Computed values

HSE06 predicts that an Ir dopant on a Ga site (IrGa) in ordered Ga0.75Al0.25P [P-43m, #215] (alloy with ordered site occupancies) (remark: a charge may not be stable) has a highest stable charge state of 2 e and a minimum stable charge q_min of -2 e.